Simulation summary

| Compound | Symmetry | Case | Functional | Electronic density of states near the Fermi level (within about 0.2 eV) [states/eV per atom] |
|---|---|---|---|---|
| Sr2IrCd2 | C2/m | - | r2SCAN+D3(BJ)-ATM+SOC | 0.474 |
| NiAl$_2$Se$_4$ | C2/m, monoclinic | using the NiCo$_2$Se$_4$ cell parameters | PBEsol | 0.368 |